{"compound": "clean tungsten (110) surface", "system": "reaction MoOF4 → MoOF4* (between the inhibitors) at a full inhibitor layer of butanethiol (bound by BuSH → C4H9S* + ½ H2; 6.1 per nm²), less one molecule per cell,, 1.48 nm² supercell", "method": "r²SCAN+rVV10", "remark": "not checked against measurements; the adsorbed precursor is ionized, so this holds only at about one per cell; the reference layer relaxed to a lower form; the top may be a constrained point on the way into the layer", "activation barrier relative to the adsorbed state [eV]": 0.19}